Computed values

## D011 nickel trialuminide (201) surface, no spin
r2SCAN results
E_surf: 1.52 J/m²